First-principles data

Task: estimate the r²SCAN+U+rVV10 result for TlCrH₂Cl₈ in P-1.
Answer: volume 22.5 Å³ per atom

Q: What does DFT (r2SCAN) give for Sr₃Ag₂Ga₇ in R-3m?
A: The volume is 21.4 Å³ per atom.

Q: What does r²SCAN+rVV10 give for K₄Pa₃PuTe₈ in R-3m?
A: The volume is 35.8 Å³ per atom.

Task: estimate the DFT (r2SCAN) result for Pb2O(SeO4) in C2/m.
Answer: volume 16.6 Å³ per atom

Task: estimate the DFT (r2SCAN) result for ordered RhSn₀.₅Ge₀.₅ in P2₁/c.
Answer: volume 16.8 Å³ per atom

Q: What does DFT (r2SCAN) give for K₃NdDy₂O₆ in C2/m?
A: The volume is 16.6 Å³ per atom.

Task: estimate the DFT (r2SCAN) result for Ba₁₀CuZn₄W₅O₃₀ in C2/m.
Answer: volume 13.4 Å³ per atom

Task: estimate the DFT (r2SCAN) result for BaLaGa₄ in Immm.
Answer: volume 26.2 Å³ per atom